Calculations on copper zinc platinum oxide (Cu₅ZnPt₂O₈) [No. 71] with r2SCANh yield a cell volume per atom of 11 Å3/atom.